Calculated properties

- Ta2CSe (space group P-6m2): DFT-PBE volume 14.5 Å³ per atom